* C_O in a stack of (010)-oriented m-HfO$_2$ between (001)-oriented TiN electrodes with an O excess of 7.5 nm⁻², 3-fold Hf-coordinated site in m-HfO$_2$, 9.9 Å from the electrode's outermost plane at interface 1, 9.4×10¹³ cm⁻²: r2SCAN (remark: one site in one model; not checked against measurements) formation energy at the electrode Fermi level, referenced to graphite and molecular O$_2$ 9.31 eV
* substitutional Y on the Hf site in an a-HfO$_2$/a-SiO$_2$ stack between TiN(001) electrodes with an excess of 1.7 O per nm², 2.6 Å from the outer electrode plane, interface 1 (a-HfO$_2$), nearest neighbours 1 N + 6 O, 8.6×10¹³ per cm²: PBEsol (remark: one site in one model; includes a wider rearrangement of the stack; not checked against measurements) formation energy at the electrode Fermi energy with respect to hexagonal close-packed Y and Hf -0.29 eV
* interstitial F in a stack of amorphous Ta2O5 between TiN(001) electrodes with 5.2 more O per nm², 2.0 Å from the electrode's outer plane at interface 1, 8.6×10¹³ per cm²: r2SCAN (remark: one site in one model; not checked against measurements) formation energy with E$_F$ at the electrode Fermi level, relative to F$_2$ molecules -2.84 eV
* substitutional Si at the Al site in an amorphous Al$_2$O$_3$ stack between Mo(110) electrodes with 6.2 extra O/nm², within the amorphous Al$_2$O$_3$ layer, d = 9.3 Å from the electrode's outermost plane, interface 2, 4 O neighbours, 8.9×10¹³ cm^-2: r2SCAN (remark: one site in one model; a lone defect's would differ; not checked against measurements) formation energy at the electrode's Fermi level (against Si and fcc Al) 1.81 eV